First-principles data

| Compound | System | Functional | Remark | Result |
|---|---|---|---|---|
| CH₃C(CH₂)NCHCH on the Ni/Si-terminated NiSi(010) surface (b < a < c setting) | - | RPBE//rev-vdW-DF2 | the same calculation in rev-vdW-DF2 missed its lab check | E_form (ref. CH₄(g), NH₃(g), H₂(g)) 5.80 eV |
| CH₃C(O)CHC(CH₂)O adsorbed on the (100) facet of NiAl with Al as the terminating layer | - | r2SCAN+rVV10//rev-vdW-DF2 | the same calculation in rev-vdW-DF2 missed its lab check | E_form (ref. CH₄(g), H₂O(g), H₂(g)) 1.86 eV |
| interstitial O near the SiO₂/Si₀.₅Ge₀.₅(001) interface, with the Si₀.₅Ge₀.₅ strained to Si | 1.9 Å into the amorphous SiO2 from interface 1, bonded to 2 Si at charge 0, Fermi level at the VBM of Si0.5Ge0.5, against O2 molecules | r²SCAN | one site in one model; not checked against measurements | defect formation energy E_f for q = 0 -4.51 eV |
| O vacancy near the interface between amorphous HfO₂ and monolayer WSe₂, HfO₂ on top | molecular O₂ reference state, Fermi level at E_v of the WSe₂ monolayer, site bonded to 3 Hf lying 3.2 Å into amorphous HfO₂ from interface 1 | HSE06+D3(BJ) | one site in one model; the defect moves or rebonds away from this site; not checked against measurements | defect formation energy E_f for q = +1 4.33 eV; defect formation energy E_f for q = 0 6.03 eV |